Relaxed structures from a DFT study of N on O's site near the interface of amorphous Al2O3 on amorphous InGaZnO4

They can include metastable forms and reference structures, such as a clean host or a free molecule. Learned potentials proposed many of the starting structures, and made any amorphous part.

A periodic cell (Al52Ga20In20NO157Zn20, charge +3), relaxed in r2SCAN:
270
Lattice="11 0 0 0 11 0 0 0 25.6374" pbc="T T T"
O 10.795 2.682 0.071
O 0.122 10.084 0.08
O 7.464 9.151 0.251
In 2.625 4.11 0.472
Ga 9.005 3.064 0.648
Zn 3.558 0.808 0.685
In 3.643 8.152 0.837
O 3.683 5.929 0.901
Zn 6.407 10.597 0.876
O 1.515 8.115 1.085
In 9.381 9.038 1.056
O 8.542 4.777 1.232
In 0.359 6.354 1.221
O 6.02 3.144 1.321
Ga 6.554 4.977 1.27
O 3 2.391 1.7
O 0.634 0.83 1.804
O 3.451 10.075 1.808
N 4.711 5.763 1.855
Zn 1.489 10.017 1.868
Zn 0.428 2.805 2.059
O 1.101 4.628 2.123
O 9.466 2.23 2.279
O 5.866 0.307 2.525
O 4.66 7.08 2.533
O 9.789 7.332 2.479
O 8.83 10.418 2.54
Ga 6.059 2.099 2.76
Ga 10.284 0.453 3.04
Zn 8.805 5.595 3.042
O 6.822 5.464 3.176
Ga 2.924 2.118 3.526
O 0.361 9.727 3.47
O 1.251 6.796 3.557
O 4.694 2.635 3.911
Ga 10.85 7.97 3.923
O 6.173 9.093 3.896
In 4.449 10.255 3.878
Zn 8.937 2.772 4.042
Zn 5.13 4.6 4.02
Ga 1.443 4.95 3.972
Zn 3.168 7.077 3.998
O 1.421 3.019 4.073
O 7.265 1.95 4.162
In 7.481 10.715 4.207
O 2.848 0.502 4.391
O 9.625 4.489 4.443
In 6.313 7.158 4.393
O 3.299 5.15 4.522
O 10.214 1.272 4.712
O 3.19 8.778 4.876
Zn 1.602 10.033 4.943
O 8.13 6.872 5.275
O 5.871 0.351 5.553
Zn 0.16 2.958 5.62
Ga 5.712 2.261 5.689
O 6.226 4.1 5.652
O 10.753 8.118 5.718
O 0.979 4.982 5.848
O 8.617 10.134 5.841
In 8.482 4.955 6.127
O 5.088 6.757 6.07
O 3.973 2.389 6.473
In 2.827 4.189 6.471
In 9.93 0.52 6.747
O 0.965 10.674 6.678
Zn 0.4 6.564 6.75
In 8.833 8.222 6.78
Zn 2.696 0.896 6.868
In 3.921 8.224 6.902
O 9.659 2.72 6.994
O 1.463 2.595 7.089
O 4.033 10.299 7.234
Zn 5.747 5.337 7.348
O 9.632 6.236 7.524
In 6.428 10.75 7.546
O 1.886 7.66 7.559
O 7.035 8.749 7.822
O 6.103 1.948 7.851
O 7.512 4.516 7.906
Ga 0.917 9.257 7.869
O 4.066 4.493 8.114
O 8.402 0.425 8.266
Ga 4.412 2.619 8.405
In 8.045 2.58 8.489
O 10.199 8.913 8.465
In 0.253 3.062 8.726
O 3.301 1.17 8.986
O 10.901 1 9.114
Zn 8.671 5.508 9.119
O 4.242 8.336 9.066
Ga 3.866 10.23 9.129
O 5.929 6.1 9.233
O 1.962 9.724 9.357
Zn 2.293 7.594 9.594
O 9.522 3.784 9.683
In 6.318 8.108 9.656
O 5.644 10.607 9.696
Zn 1.577 0.546 9.909
O 1.73 3.825 9.973
Ga 10.032 7.889 10.044
In 9.321 0.165 10.226
Ga 4.692 5.19 10.199
O 8.347 7.063 10.232
O 4.671 3.225 10.295
O 0.521 6.887 10.363
O 7.81 1.758 10.51
Zn 5.936 1.349 10.605
O 3.206 6.294 10.705
Ga 2.951 2.894 11.102
O 9.712 9.348 11.174
O 2.129 1.327 11.549
In 1.24 5.225 11.555
In 9.143 2.948 11.664
O 3.376 9.29 11.756
O 5.434 5.865 11.942
Zn 7.503 6.292 11.933
Ga 4.213 7.435 11.903
O 5.875 8.466 11.915
O 10.027 0.958 12.133
O 5.105 1.186 12.319
O 0.049 3.437 12.313
Zn 4.93 10.291 12.373
O 2.87 4.088 12.487
O 8.188 4.601 12.451
Ga 0.765 1.29 12.768
Ga 9.748 8.941 12.962
O 8.272 7.755 13.202
Ga 2.209 9.088 13.18
Zn 4.385 4.824 13.335
O 0.476 8.239 13.32
O 3.201 7.313 13.421
O 0.486 5.521 13.54
Ga 5.944 1.974 13.705
O 7.826 2.132 13.724
Ga 6.652 8.434 13.727
O 1.392 10.739 13.693
O 5.889 3.784 13.983
Al 10.984 3.903 14.081
Al 7.717 4.05 14.056
O 6.233 10.185 14.063
O 0.443 2.112 14.407
O 9.466 10.02 14.434
Al 0.592 6.924 14.513
In 9.352 1.122 14.82
O 9.349 3.783 14.893
O 2.947 9.213 15.028
O 7.401 5.559 15.053
Al 3.548 7.484 15.222
O 5.672 7.598 15.182
O 4.06 5.647 15.265
O 5.341 1.446 15.419
Al 1.747 10.445 15.425
O 10.17 7.232 15.502
O 1.899 6.71 15.644
Al 6.21 10.929 15.663
O 2.99 3.284 15.756
Al 5.745 5.691 15.795
O 0.642 4.165 15.871
Al 9.759 8.985 15.857
Al 2.39 4.965 15.954
Al 8.63 6.48 15.972
Al 1.295 2.419 16.092
O 7.85 0.321 16.249
O 8.151 8.245 16.247
O 2.122 0.885 16.295
O 0.334 9.708 16.323
Al 4.526 2.716 16.426
O 10.424 1.876 16.675
Al 9.725 3.582 16.702
O 5.646 4.104 16.783
O 5.507 9.758 16.775
Al 6.492 8.222 16.858
O 8.908 5.184 17.197
O 3.854 7.668 17.197
O 8.023 2.877 17.304
O 6.566 6.412 17.361
Al 7.184 4.389 17.622
O 2.333 5.188 17.727
Al 7.901 1.206 17.786
Al 4.125 9.309 17.752
O 2.659 10.12 17.832
O 4.179 1.873 17.946
O 1.5 2.557 18.035
Al 0.874 9.614 18.04
Al 2.574 6.859 18.145
Al 2.543 0.975 18.155
O 1.202 7.902 18.42
O 10.345 3.622 18.515
O 6.447 0.641 18.642
O 6.828 8.572 18.634
Al 10.824 1.81 18.658
Al 1.204 4.242 18.741
O 10.142 9.185 18.674
O 0.816 0.232 18.844
O 9.222 0.863 18.906
Al 7.207 6.845 19.088
Al 9.447 5.072 19.227
O 8.957 6.824 19.158
O 7.329 4.825 19.342
Al 10.617 7.515 19.272
O 0.243 5.72 19.427
Al 4.967 1.534 19.527
O 4.658 9.339 19.56
Al 6.408 10.109 19.584
O 3.42 6.673 19.73
Al 9.401 10.328 19.78
O 3.28 0.793 19.997
O 2.185 4.117 20.257
O 5.992 6.618 20.395
Al 4.639 7.722 20.414
O 0.492 1.995 20.453
O 5.743 2.886 20.487
O 7.864 9.943 20.62
Al 1.03 0.254 20.711
Al 6.044 4.74 20.79
O 5.594 0.306 20.919
O 2.04 9.675 20.872
O 9.568 4.838 20.98
Al 2.929 5.521 20.998
O 10.79 7.668 21.018
Al 3.777 10.339 21.09
O 10.402 10.555 21.163
Al 1.464 3.014 21.459
Al 0.044 5.85 21.519
Al 1.299 8.284 21.731
Al 6.483 1.758 21.815
O 4.374 4.845 21.82
O 8.172 2.358 21.94
O 1.823 6.564 21.855
O 4.086 8.489 21.879
Al 8.625 4.045 22.16
O 7.079 4.931 22.259
O 0.718 4.238 22.425
Al 7.769 9.956 22.385
O 1.172 0.491 22.509
O 2.831 2.505 22.504
Al 10.655 10.443 22.934
O 3.949 10.924 22.928
Al 4.19 3.49 23.027
O 7.194 0.501 23.124
O 6.346 9.249 23.074
O 5.672 2.556 23.187
O 10.281 6.133 23.166
O 9.153 9.244 23.167
O 0.647 8.951 23.26
Al 2.568 0.961 23.372
Al 4.184 8.2 23.609
Al 8.652 1.833 23.675
O 9.37 3.654 23.717
Al 6.664 5.757 23.775
Al 9.504 7.568 23.756
Al 10.891 4.585 23.942
Al 5.507 10.783 23.85
O 10.029 0.75 24.018
O 5.375 6.952 24.02
O 7.851 7.043 24.149
O 2.704 8.155 24.515
Al 6.606 8.284 24.57
O 4.056 3.458 24.786
O 2.047 0.942 25.028
O 6.473 4.59 25.023
Al 1.001 8.611 24.988
O 5.008 9.235 25.007
Al 5.934 2.77 25.098
O 7.771 2.165 25.203
O 1.002 5.152 25.188
O 5.349 0.879 25.305
O 10.367 7.672 25.329
Al 0.282 0.928 25.512

A periodic cell (Al52Ga20In20NO157Zn20, charge +4, net moment 1 μB), relaxed in r2SCAN:
270
Lattice="11 0 0 0 11 0 0 0 25.6374" pbc="T T T"
O 10.901 2.654 0.086
O 0.133 10.069 0.078
O 7.464 9.152 0.255
In 2.553 4.04 0.414
Ga 9.129 2.998 0.622
Zn 3.573 0.798 0.698
In 3.611 8.232 0.816
O 3.623 5.95 0.889
Zn 6.412 10.597 0.877
In 9.384 9.038 1.041
O 1.493 8.089 1.083
Ga 6.892 4.803 1.25
In 0.309 6.322 1.209
O 6.078 3.121 1.331
O 8.767 4.726 1.276
O 3.021 2.395 1.696
O 0.663 0.798 1.817
O 3.443 10.096 1.827
Zn 1.48 9.986 1.881
N 4.307 5.814 2.013
Zn 0.463 2.775 2.109
O 1.131 4.625 2.107
O 9.495 2.168 2.272
O 5.862 0.297 2.523
O 9.784 7.341 2.479
O 8.842 10.392 2.546
O 4.41 7.099 2.569
Ga 6.067 2.078 2.779
Ga 10.299 0.426 3.045
O 6.744 5.539 2.973
Zn 8.78 5.719 3.193
Ga 2.933 2.117 3.523
O 0.37 9.714 3.492
O 1.224 6.777 3.591
O 6.16 9.058 3.809
O 4.7 2.647 3.903
Ga 10.842 7.971 3.931
In 4.453 10.26 3.911
Zn 8.948 2.742 4.017
Ga 1.433 4.931 3.971
O 1.41 3.004 4.057
Zn 5.125 4.589 4.073
O 7.272 1.929 4.179
Zn 3.075 7.086 4.183
In 7.479 10.681 4.188
O 2.848 0.509 4.385
O 9.608 4.458 4.434
In 6.281 7.159 4.4
O 3.29 5.137 4.561
O 10.219 1.246 4.72
O 3.188 8.812 4.94
Zn 1.601 10.066 4.957
O 8.135 6.783 5.163
O 5.844 0.309 5.508
Zn 0.152 2.927 5.623
O 6.263 4.105 5.612
Ga 5.718 2.241 5.703
O 10.718 8.09 5.723
O 0.955 4.958 5.849
O 8.591 10.103 5.836
In 8.489 4.872 6.149
O 5.069 6.755 6.06
O 3.965 2.381 6.459
In 2.797 4.17 6.499
O 0.954 10.665 6.691
In 9.913 0.497 6.753
Zn 0.38 6.544 6.759
In 8.808 8.18 6.759
Zn 2.693 0.889 6.905
O 9.622 2.727 6.974
In 3.929 8.229 6.952
O 1.444 2.573 7.095
O 4.054 10.305 7.261
Zn 5.739 5.346 7.363
O 9.585 6.215 7.499
In 6.416 10.722 7.526
O 1.88 7.641 7.557
O 6.111 1.94 7.766
O 6.997 8.7 7.778
O 7.476 4.493 7.918
Ga 0.904 9.237 7.872
O 4.075 4.482 8.095
O 8.385 0.401 8.259
Ga 4.43 2.613 8.398
In 8.033 2.558 8.493
O 10.184 8.884 8.451
In 0.242 3.056 8.74
O 3.307 1.172 8.993
O 10.884 0.988 9.088
Zn 8.635 5.497 9.126
O 4.239 8.338 9.092
O 5.917 6.109 9.232
Ga 3.868 10.233 9.161
O 1.956 9.718 9.351
Zn 2.28 7.584 9.603
O 9.506 3.777 9.675
In 6.326 8.113 9.667
O 5.666 10.604 9.678
Zn 1.557 0.534 9.904
O 1.736 3.823 9.957
Ga 10.027 7.881 10.047
In 9.315 0.157 10.225
Ga 4.707 5.189 10.227
O 8.337 7.064 10.226
O 4.687 3.22 10.277
O 0.513 6.871 10.349
O 7.803 1.749 10.503
Zn 5.944 1.315 10.639
O 3.209 6.294 10.707
Ga 2.96 2.884 11.082
O 9.711 9.343 11.169
O 2.119 1.327 11.531
In 1.247 5.216 11.554
In 9.136 2.944 11.67
O 3.378 9.306 11.75
O 5.438 5.868 11.947
Zn 7.507 6.3 11.947
Ga 4.215 7.443 11.902
O 5.875 8.47 11.916
O 10.032 0.961 12.107
O 5.09 1.19 12.333
O 0.047 3.44 12.306
O 8.19 4.605 12.446
Zn 4.91 10.293 12.431
O 2.886 4.081 12.463
Ga 0.763 1.296 12.763
Ga 9.751 8.949 12.962
O 8.274 7.763 13.198
Ga 2.206 9.094 13.174
Zn 4.38 4.824 13.344
O 0.477 8.241 13.309
O 3.2 7.325 13.416
O 0.502 5.521 13.538
Ga 5.945 1.984 13.71
O 7.831 2.135 13.711
Ga 6.656 8.439 13.732
O 1.391 10.745 13.684
O 5.894 3.792 13.982
Al 10.984 3.907 14.078
Al 7.719 4.059 14.054
O 6.23 10.191 14.067
O 0.44 2.116 14.402
O 9.466 10.03 14.43
Al 0.593 6.929 14.507
In 9.351 1.132 14.832
O 9.348 3.787 14.889
O 7.403 5.569 15.049
O 2.952 9.225 15.019
Al 3.549 7.495 15.219
O 5.673 7.606 15.181
O 4.06 5.656 15.258
O 5.343 1.455 15.421
Al 1.749 10.456 15.418
O 10.171 7.24 15.494
O 1.9 6.721 15.64
Al 6.211 10.939 15.668
O 2.99 3.294 15.753
Al 5.746 5.7 15.793
O 0.639 4.171 15.869
Al 9.761 8.993 15.855
Al 2.387 4.974 15.95
Al 8.631 6.489 15.97
Al 1.297 2.426 16.089
O 8.151 8.254 16.244
O 7.852 0.331 16.252
O 2.126 0.893 16.291
O 0.337 9.717 16.316
Al 4.525 2.726 16.427
O 10.427 1.885 16.675
Al 9.73 3.593 16.7
O 5.646 4.113 16.78
O 5.512 9.767 16.778
Al 6.494 8.229 16.857
O 8.911 5.193 17.195
O 3.856 7.679 17.192
O 8.026 2.888 17.304
O 6.569 6.419 17.36
Al 7.184 4.399 17.619
O 2.329 5.2 17.723
Al 4.126 9.32 17.747
Al 7.903 1.219 17.788
O 2.661 10.131 17.835
O 4.181 1.884 17.949
O 1.503 2.564 18.034
Al 0.875 9.625 18.033
Al 2.576 6.87 18.139
Al 2.546 0.985 18.153
O 1.201 7.911 18.415
O 10.353 3.633 18.514
O 6.449 0.655 18.645
O 6.828 8.578 18.635
Al 10.828 1.819 18.656
Al 1.211 4.248 18.739
O 10.14 9.198 18.664
O 0.818 0.24 18.846
O 9.224 0.877 18.91
Al 7.212 6.853 19.086
Al 9.445 5.076 19.222
O 8.961 6.83 19.151
O 7.328 4.832 19.342
Al 10.615 7.529 19.259
O 0.25 5.726 19.444
Al 4.97 1.547 19.528
O 4.662 9.353 19.558
Al 6.412 10.119 19.578
O 3.432 6.683 19.721
Al 9.405 10.338 19.777
O 3.284 0.806 20.004
O 2.21 4.121 20.247
O 6.005 6.629 20.405
Al 4.65 7.731 20.405
O 0.502 2.003 20.457
O 5.744 2.897 20.502
O 7.867 9.951 20.616
Al 1.034 0.262 20.71
Al 6.052 4.753 20.793
O 5.603 0.319 20.925
O 2.046 9.685 20.875
O 9.557 4.846 20.976
Al 2.936 5.535 20.989
O 10.786 7.687 21.005
Al 3.784 10.346 21.081
O 10.404 10.566 21.163
Al 1.483 3.025 21.448
Al 0.046 5.866 21.479
Al 1.295 8.294 21.718
Al 6.488 1.771 21.815
O 4.379 4.861 21.825
O 1.827 6.58 21.842
O 8.18 2.366 21.948
O 4.098 8.496 21.873
Al 8.633 4.053 22.167
O 7.078 4.928 22.282
O 0.731 4.262 22.394
Al 7.763 9.966 22.377
O 1.175 0.488 22.517
O 2.834 2.517 22.524
Al 10.655 10.447 22.931
O 3.96 10.929 22.928
Al 4.2 3.505 23.023
O 7.199 0.512 23.129
O 10.278 6.152 23.134
O 6.342 9.26 23.084
O 5.689 2.578 23.203
O 9.145 9.261 23.167
O 0.63 8.939 23.257
Al 2.577 0.958 23.365
Al 4.191 8.212 23.598
Al 8.666 1.827 23.665
O 9.401 3.657 23.723
Al 9.508 7.586 23.731
Al 6.67 5.777 23.781
Al 5.515 10.799 23.846
Al 10.9 4.625 23.893
O 10.041 0.75 24.034
O 5.373 6.959 24.038
O 7.856 7.057 24.146
O 2.705 8.17 24.508
Al 6.61 8.295 24.573
O 4.087 3.509 24.792
O 2.084 0.93 25.031
Al 0.99 8.591 24.981
O 5.006 9.248 25.019
Al 5.943 2.762 25.098
O 6.522 4.634 25.08
O 7.807 2.189 25.203
O 0.99 5.158 25.165
O 5.365 0.893 25.308
O 10.353 7.66 25.32
Al 0.326 0.897 25.517

A periodic cell (Al52Ga20In20NO157Zn20, charge +5), relaxed in HSE06:
270
Lattice="11 0 0 0 11 0 0 0 25.6374" pbc="T T T"
O 10.958 2.671 0.124
O 0.205 10.063 0.062
In 2.275 3.677 0.242
O 7.506 9.157 0.25
Ga 9.152 3.005 0.625
Zn 3.605 0.793 0.697
In 3.622 8.362 0.686
O 3.717 5.957 0.752
Zn 6.417 10.585 0.855
O 1.547 8.019 0.994
In 9.4 8.998 1.041
Ga 6.905 4.777 1.247
In 0.331 6.293 1.167
O 6.077 3.113 1.337
O 8.754 4.715 1.314
O 3.027 2.359 1.702
O 0.634 0.783 1.814
O 3.422 10.11 1.796
N 4.037 5.923 1.919
Zn 1.473 9.965 1.852
O 1.114 4.596 2.076
Zn 0.398 2.746 2.235
O 9.469 2.138 2.255
O 4.236 7.086 2.417
O 5.852 0.254 2.514
O 9.829 7.297 2.462
O 8.86 10.328 2.558
Ga 6.06 2.034 2.766
O 6.6 5.577 2.931
Ga 10.303 0.363 3.052
Zn 8.762 5.709 3.214
Ga 2.946 2.086 3.519
O 0.402 9.672 3.473
O 1.286 6.761 3.577
O 6.139 9 3.775
O 4.709 2.611 3.899
Ga 1.476 4.912 3.922
Ga 10.883 7.928 3.911
In 4.466 10.241 3.934
Zn 8.927 2.675 4.024
O 1.429 2.989 4.053
Zn 5.178 4.539 4.116
O 7.259 1.854 4.16
In 7.476 10.624 4.185
O 2.854 0.465 4.337
O 9.563 4.402 4.435
Zn 3.068 7.038 4.358
O 3.332 5.103 4.526
In 6.319 7.16 4.49
O 10.24 1.219 4.699
O 3.22 8.796 4.963
Zn 1.612 10.049 4.962
O 8.169 6.731 5.139
O 5.867 0.247 5.522
Zn 0.141 2.951 5.63
O 6.304 4.038 5.624
Ga 5.72 2.183 5.718
O 10.733 8.048 5.695
O 0.999 4.955 5.8
O 8.62 10.061 5.809
O 5.052 6.74 6.068
In 8.501 4.827 6.166
O 3.96 2.321 6.443
In 2.801 4.105 6.462
In 9.912 0.481 6.727
O 0.95 10.642 6.692
Zn 0.406 6.522 6.751
In 8.855 8.16 6.768
O 9.6 2.687 6.942
Zn 2.678 0.871 6.965
In 3.945 8.224 6.998
O 1.425 2.575 7.1
O 4.064 10.284 7.272
Zn 5.736 5.3 7.404
O 9.602 6.189 7.473
O 1.898 7.639 7.562
In 6.444 10.698 7.553
O 6.12 1.92 7.761
O 7.034 8.675 7.782
O 7.495 4.479 7.93
Ga 0.927 9.233 7.895
O 4.064 4.436 8.026
O 8.415 0.386 8.247
Ga 4.44 2.604 8.402
In 8.048 2.539 8.486
O 10.213 8.842 8.451
In 0.276 3.014 8.779
O 3.318 1.163 8.997
O 10.926 0.96 9.103
Zn 8.686 5.473 9.123
O 4.277 8.338 9.106
Ga 3.898 10.228 9.165
O 5.899 6.079 9.255
O 1.99 9.704 9.36
Zn 2.288 7.564 9.621
O 9.531 3.739 9.659
In 6.347 8.069 9.666
O 5.691 10.605 9.657
Zn 1.586 0.501 9.961
O 1.73 3.832 9.98
Ga 10.038 7.877 10.069
In 9.348 0.162 10.225
O 8.357 7.04 10.224
O 4.672 3.244 10.271
Ga 4.737 5.191 10.326
O 0.519 6.862 10.374
O 7.84 1.741 10.489
Zn 5.996 1.274 10.66
O 3.238 6.313 10.738
Ga 2.961 2.903 11.091
O 9.711 9.345 11.172
O 2.128 1.351 11.559
In 1.249 5.218 11.585
In 9.156 2.942 11.674
O 3.383 9.32 11.796
Ga 4.224 7.465 11.934
O 5.883 8.47 11.919
O 5.457 5.881 11.995
Zn 7.545 6.299 11.979
O 10.066 0.979 12.073
O 5.142 1.193 12.343
O 0.045 3.467 12.327
O 2.906 4.109 12.457
O 8.195 4.583 12.451
Zn 4.903 10.304 12.488
Ga 0.771 1.296 12.79
Ga 9.754 8.961 12.974
O 8.277 7.782 13.203
Ga 2.206 9.095 13.21
O 0.474 8.25 13.335
Zn 4.387 4.825 13.38
O 3.206 7.341 13.442
O 0.514 5.53 13.562
Ga 5.971 1.988 13.733
O 7.854 2.133 13.738
Ga 6.658 8.443 13.741
O 1.395 10.751 13.708
O 5.911 3.791 13.998
Al 10.979 3.919 14.097
Al 7.732 4.06 14.068
O 6.23 10.19 14.088
O 0.417 2.12 14.416
O 9.464 10.047 14.437
Al 0.589 6.936 14.532
In 9.351 1.139 14.875
O 9.351 3.809 14.911
O 2.943 9.231 15.047
O 7.408 5.574 15.058
Al 3.546 7.498 15.237
O 5.678 7.608 15.187
O 4.061 5.661 15.274
O 5.347 1.459 15.432
Al 1.741 10.463 15.443
O 10.16 7.248 15.509
O 1.899 6.725 15.662
Al 6.218 10.947 15.684
O 2.989 3.3 15.765
Al 5.75 5.699 15.797
O 0.642 4.174 15.88
Al 9.751 9 15.856
Al 2.387 4.977 15.96
Al 8.621 6.498 15.991
Al 1.289 2.437 16.102
O 7.852 0.345 16.272
O 2.113 0.907 16.304
O 8.145 8.263 16.256
O 0.319 9.732 16.325
Al 4.523 2.729 16.438
O 10.419 1.895 16.69
Al 9.726 3.601 16.713
O 5.646 4.115 16.786
O 5.515 9.774 16.783
Al 6.483 8.228 16.859
O 8.91 5.198 17.212
O 3.852 7.693 17.191
O 8.028 2.901 17.317
O 6.574 6.418 17.357
Al 7.179 4.407 17.622
O 2.318 5.214 17.727
Al 4.107 9.342 17.72
Al 7.903 1.237 17.802
O 2.639 10.143 17.829
O 4.172 1.886 17.958
O 1.495 2.571 18.048
Al 0.857 9.642 18.039
Al 2.554 6.889 18.118
Al 2.535 0.995 18.163
O 1.181 7.926 18.408
O 10.355 3.644 18.524
O 6.8 8.566 18.644
O 6.446 0.675 18.653
Al 10.826 1.829 18.667
Al 1.2 4.263 18.731
O 10.126 9.218 18.667
O 0.808 0.248 18.868
O 9.222 0.897 18.924
Al 7.202 6.845 19.084
O 8.949 6.84 19.141
Al 9.433 5.088 19.212
Al 10.594 7.546 19.241
O 7.314 4.842 19.345
O 0.234 5.741 19.442
Al 4.963 1.554 19.533
O 4.648 9.389 19.519
Al 6.4 10.128 19.555
O 3.419 6.708 19.7
Al 9.401 10.358 19.781
O 3.282 0.813 20.01
O 2.208 4.149 20.23
Al 4.653 7.754 20.341
O 5.985 6.628 20.393
O 0.506 2.004 20.481
O 5.73 2.912 20.51
O 7.851 9.969 20.6
Al 1.018 0.267 20.735
Al 6.033 4.77 20.795
O 5.596 0.334 20.934
O 2.032 9.701 20.895
O 9.536 4.862 20.966
Al 2.927 5.567 20.971
O 10.761 7.707 20.981
Al 3.782 10.35 21.06
O 10.381 10.588 21.181
Al 1.485 3.06 21.422
Al 0.033 5.889 21.43
Al 1.262 8.307 21.699
Al 6.472 1.803 21.813
O 4.357 4.875 21.822
O 1.812 6.609 21.815
O 4.136 8.543 21.806
O 8.163 2.393 21.965
Al 8.616 4.081 22.163
O 7.056 4.946 22.293
Al 7.724 9.998 22.35
O 0.726 4.298 22.354
O 2.809 2.527 22.512
O 1.157 0.449 22.562
Al 10.62 10.457 22.948
Al 4.173 3.523 23.017
O 3.952 10.935 22.95
O 7.188 0.539 23.129
O 10.268 6.191 23.093
O 6.301 9.299 23.079
O 5.66 2.59 23.212
O 0.53 8.887 23.242
O 9.091 9.311 23.172
Al 2.567 0.974 23.355
Al 4.275 8.336 23.526
Al 8.665 1.859 23.666
O 9.412 3.682 23.712
Al 9.534 7.641 23.691
Al 10.879 4.685 23.824
Al 6.659 5.817 23.781
Al 5.528 10.877 23.832
O 5.384 7.031 24.049
O 10.03 0.769 24.074
O 7.872 7.084 24.112
O 2.747 8.332 24.405
Al 6.655 8.332 24.559
O 4.019 3.523 24.785
Al 1.003 8.584 24.937
O 2.089 1.093 25.034
O 5.067 9.315 25.047
Al 5.92 2.792 25.097
O 6.476 4.676 25.09
O 0.967 5.129 25.123
O 7.816 2.245 25.196
O 5.378 0.931 25.313
O 10.355 7.665 25.311
Al 0.327 0.899 25.528
